A loss peak (mostly the Ge-H stretch of GeH bonded to three Ge) in the infrared difference spectrum (after less before, reacting groups only, field normal to the surface, 20 cm-1 line width) of the step GeH4(g) → GeH3* + H* (at two bonded surface atoms (bare Ge and bare Ge)) on Ge(110) covered with hydrogen except at the reacting site (cell covering 1.4 square nanometres) was studied in r2SCAN+rVV10 (remark: not checked against measurements; the product may have lower forms), where its IR intensity loss per cell (equivalent single line of the same peak height) equals 17 km/mol.